First-principles data

* orthorhombic ordered Ca₀.₅Ba₀.₅TiO₃ (space group Pmm2, no. 25): MACE-MPA-0 (machine-learned potential) (remark: doubtful: it relaxed to a cell whose proportions differ from the given one's by over 8%) cell volume per atom 13.2 Å3/atom
* monoclinic ordered Ge₁.₅Si₁.₅N₄ (space group Pm, no. 6), ε_biax = +1% in the (010) plane: HSE06@PBE calculated E_g^dir 4.672 eV
* tetragonal YH₂F (space group P4/mmm, no. 123): vdW-DF-C09 (remark: without LO-TO splitting) highest-frequency Γ mode without LO–TO splitting 1431 1/cm
* cadmium bromide (CdBr₂), two-dimensional crystal: DFT-PBE valence band maximum below the vacuum level 7.29 eV